[ωB97X-V] the transition state of the gas-phase oxidative addition NiCl2 + N2H4 → Ni(NH2)2Cl2, singlet path (remark: spin-contaminated): N–N distance of the bond being broken = 2.29 Å, MBO of the breaking N–N bond = 0.30, length of the developing nickel–nitrogen bond = 1.91 Å